[r²SCAN] Ca2YCu9 [P63/mmc]: free-carrier plasma frequency = 3.58 eV, RMS Fermi velocity = 3.96 ×10⁵ m/s, λ × ρ_0 = 17.2 ×10⁻¹⁶ Ω m², smallest intraband plasma frequency = 3.35 eV, largest intraband plasma frequency = 4.00 eV, electrical resistivity times electron mean free path (ρ·λ) for transport along the best axis = 14.2 ×10⁻¹⁶ Ω m²
[r²SCAN] Sr3Mg2Pd4 [C2/m]: free-carrier plasma frequency = 4.06 eV, RMS Fermi velocity = 5.85 ×10⁵ m/s, λ × ρ_0 = 18.9 ×10⁻¹⁶ Ω m², smallest intraband plasma frequency = 3.37 eV, largest intraband plasma frequency = 4.36 eV, electrical resistivity times electron mean free path (ρ·λ) for transport along the best axis = 16.2 ×10⁻¹⁶ Ω m²
[r²SCAN] Ta2Rh3Pd3 [Pmmm]: free-carrier plasma frequency = 3.54 eV, RMS Fermi velocity = 4.00 ×10⁵ m/s, λ × ρ_0 = 18.9 ×10⁻¹⁶ Ω m², smallest intraband plasma frequency = 3.15 eV, largest intraband plasma frequency = 3.88 eV, electrical resistivity times electron mean free path (ρ·λ) for transport along the best axis = 14.5 ×10⁻¹⁶ Ω m²
[r²SCAN] PdAuSn6 [C2/m]: free-carrier plasma frequency = 3.44 eV, RMS Fermi velocity = 4.98 ×10⁵ m/s, λ × ρ_0 = 22.6 ×10⁻¹⁶ Ω m², smallest intraband plasma frequency = 3.07 eV, largest intraband plasma frequency = 3.78 eV, electrical resistivity times electron mean free path (ρ·λ) for transport along the best axis = 19.4 ×10⁻¹⁶ Ω m²
[r²SCAN] InGa3Al [C2/m]: free-carrier plasma frequency = 7.21 eV, RMS Fermi velocity = 10.6 ×10⁵ m/s, λ × ρ_0 = 10.5 ×10⁻¹⁶ Ω m², smallest intraband plasma frequency = 6.62 eV, largest intraband plasma frequency = 7.88 eV, electrical resistivity times electron mean free path (ρ·λ) for transport along the best axis = 8.73 ×10⁻¹⁶ Ω m²
[r²SCAN] YAgAs2 [I4/mmm]: free-carrier plasma frequency = 5.11 eV, RMS Fermi velocity = 10.6 ×10⁵ m/s, λ × ρ_0 = 22.7 ×10⁻¹⁶ Ω m², smallest intraband plasma frequency = 1.11 eV, largest intraband plasma frequency = 6.21 eV, electrical resistivity times electron mean free path (ρ·λ) for transport along the best axis = 15.6 ×10⁻¹⁶ Ω m²
[r²SCAN] Nb2Co2Ga [P4/mbm]: free-carrier plasma frequency = 2.48 eV, RMS Fermi velocity = 2.79 ×10⁵ m/s, λ × ρ_0 = 23.5 ×10⁻¹⁶ Ω m², smallest intraband plasma frequency = 2.22 eV, largest intraband plasma frequency = 2.94 eV, electrical resistivity times electron mean free path (ρ·λ) for transport along the best axis = 17.0 ×10⁻¹⁶ Ω m²
[r²SCAN] Sc2Fe2In [C2/m]: free-carrier plasma frequency = 2.21 eV, RMS Fermi velocity = 2.07 ×10⁵ m/s, λ × ρ_0 = 23.8 ×10⁻¹⁶ Ω m², smallest intraband plasma frequency = 1.89 eV, largest intraband plasma frequency = 2.66 eV, electrical resistivity times electron mean free path (ρ·λ) for transport along the best axis = 17.1 ×10⁻¹⁶ Ω m²
[r²SCAN] YHfRhIr [F-43m]: free-carrier plasma frequency = 5.84 eV, RMS Fermi velocity = 6.28 ×10⁵ m/s, λ × ρ_0 = 9.77 ×10⁻¹⁶ Ω m²
[r²SCAN] La3Rh9B2As [P-3m1]: free-carrier plasma frequency = 2.61 eV, RMS Fermi velocity = 3.01 ×10⁵ m/s, λ × ρ_0 = 29.3 ×10⁻¹⁶ Ω m², smallest intraband plasma frequency = 2.41 eV, largest intraband plasma frequency = 2.71 eV, electrical resistivity times electron mean free path (ρ·λ) for transport along the best axis = 28.7 ×10⁻¹⁶ Ω m²
[r²SCAN] MgAg2ZnGa2 [P21/m]: free-carrier plasma frequency = 4.55 eV, RMS Fermi velocity = 7.75 ×10⁵ m/s, λ × ρ_0 = 19.7 ×10⁻¹⁶ Ω m², smallest intraband plasma frequency = 4.17 eV, largest intraband plasma frequency = 4.78 eV, electrical resistivity times electron mean free path (ρ·λ) for transport along the best axis = 17.6 ×10⁻¹⁶ Ω m²
[r²SCAN] Ca2AlSi [Amm2]: free-carrier plasma frequency = 2.58 eV, RMS Fermi velocity = 4.72 ×10⁵ m/s, λ × ρ_0 = 36.7 ×10⁻¹⁶ Ω m², smallest intraband plasma frequency = 1.42 eV, largest intraband plasma frequency = 3.84 eV, electrical resistivity times electron mean free path (ρ·λ) for transport along the best axis = 17.5 ×10⁻¹⁶ Ω m²